First-principles data

The band of the bend of OH bonded to two Al (mixed with the Mo-F stretch of F bonded to Mo; the 4th highest in wavenumber of 4 such; one mode per cell) at the reacting site before the step O-H* + O-MoF5* → (O)2MoF4* + HF (earlier: MoF6 binds at O-H and loses F as HF) on hydroxylated α-Al₂O₃(0001) with a bridging OH density of 15.3 nm⁻² (1.4 nm² supercell) was studied in rev-vdW-DF2 (remark: not checked against measurements; less sure, as it couples to atoms that were held), where its absolute IR intensity A per cell (E-field perpendicular to the surface) equals 2.3 km/mol. The band of the Si-O stretch of O bonded to Hf and Si (mixed with the Hf-O stretch of O bonded to Hf and Si; one mode per cell) at the reacting site before the step O-HfCl3* + O → O-HfOCl2* + Cl (earlier: HfCl4 binds at O-H and loses Cl as HCl) on α-cristobalite SiO₂(101) surface with 4.9 single silanol groups per nm² (1.6 nm² supercell) was studied in rev-vdW-DF2 (remark: not checked against measurements), where its absolute IR intensity A per cell (E-field perpendicular to the surface) equals 360 km/mol. The band of the antisymmetric Si-C stretch of CH3 bonded to Si (mixed with the rock of CH3 bonded to Si; one mode per cell) at the reacting site after the step O-H* + SiMe3(NMe2) → O-SiMe3* + HNMe2 on β-Si₃N₄(0001) functionalized with OH at 6.0/nm² and NH at 6.0/nm² (1.5 nm² supercell) was studied in DFT-PBEsol (remark: not checked against measurements; the product may have lower forms; rough, from few k-points), where its IR intensity per cell summed over both in-plane directions equals 2.6 km/mol. The band of the antisymmetric W-O stretch of O bonded to Ga and W (mixed with the Ga-O stretch of O bonded to Ga and W; one mode per cell) at the reacting site after the step O-H* + O-WF5* → (O)2WF4* + HF (earlier: WF6 binds at O-H and loses F as HF) on amorphous InGaZnO₄ with 6.9 OH/nm² (1.2 nm² supercell) was studied in DFT-PBEsol (remark: not checked against measurements; one small patch, and a learned potential made the glass; the product may have lower forms; rough, from few k-points), where its IR intensity per cell summed over both in-plane directions equals 510 km/mol. Within r2SCAN+rVV10, the band of the N-C stretch of CH3 bonded to N (mixed with the N-C stretch of CH2 bonded to C and N; C-C stretch of CH3 bonded to C; the higher in wavenumber of 2 such; 2 modes per cell) at the reacting site after the step Ge-H* + Hf(NEtMe)4 → Ge-Hf(NEtMe)3* + HNEtMe on 2×1-reconstructed (100) face of germanium with one hydrogen atom chemisorbed on every dimer atom (1.3 nm² supercell) (remark: not checked against measurements; the product may have lower forms) is found to have an absolute IR intensity A per cell (E-field perpendicular to the surface) of 11 km/mol. Within r2SCAN+rVV10, the band of the bend of OH bonded to two Hf (the highest in wavenumber of 5 such; one mode per cell) at the reacting site before the step O-HfCl3* + H2O → O-HfCl2(OH)* + HCl (earlier: HfCl4 binds at O-H and loses Cl as HCl) on amorphous HfO₂ with 6.7 OH/nm² (1.2 nm² supercell) (remark: not checked against measurements; one small patch, and a learned potential made the glass) is found to have an absolute IR intensity A per cell (E-field perpendicular to the surface) of 4.9 km/mol. The band of the umbrella of CH3 bonded to Mo and Si (mixed with the antisymmetric deformation of CH3 bonded to Mo and Si; 3 modes per cell) at the reacting site after the step SiMe3(NMe2) → SiMe3* + NMe2* on bare Mo(110) (1.1 nm² cell) was studied in rev-vdW-DF2 (remark: not checked against measurements; the product may have lower forms), where its absolute IR intensity A per cell (E-field perpendicular to the surface) equals 1.6 km/mol. The band of the antisymmetric deformation of CH3 bonded to N (mixed with the antisymmetric deformation of CH3 bonded to C; the lower in wavenumber of 2 such; one mode per cell) at the reacting site after the step Si-H* + Hf(NEtMe)4 → Si-NEtMe* + HfH(NEtMe)3 on 2×1-reconstructed (100) face of silicon with one hydrogen atom chemisorbed on every dimer atom (1.2 nm² supercell) was studied in r2SCAN+rVV10 (remark: not checked against measurements; the product may have lower forms), where its absolute IR intensity A per cell (E-field perpendicular to the surface) equals 0.5 km/mol. Within rev-vdW-DF2, the band of the Ga-N stretch of NH2 bonded to Ga (2 modes per cell) at the reacting site after the step N-H* + HfCl4 → N-HfCl3* + HCl on (NH₂ + H)/GaN(10-10) at full coverage (one NH₂ atop each surface Ga, one H atop each surface N) (1.0 nm² supercell) (remark: not checked against measurements; the product may have lower forms) is found to have an absolute IR intensity A per cell (E-field perpendicular to the surface) of 9.8 km/mol. The band of the skeletal bend at CH bonded to two C and Ru (mixed with the Ru-C stretch of CH bonded to two C and Ru; the lower in wavenumber of 2 such; one mode per cell) at the reacting site after the step C5H5* → C5H4* + H* (earlier: Cp is adsorbed alone) on pristine Ru(0001) (1.0 nm² supercell) was studied in rev-vdW-DF2 (remark: not checked against measurements; the product may have lower forms), where its absolute IR intensity A per cell (E-field perpendicular to the surface) equals 0.0 km/mol.